{"formula": "triclinic C22H42", "sg": "#2", "xc": "r2SCAN+rVV10", "heat of formation [eV per atom]": -0.1}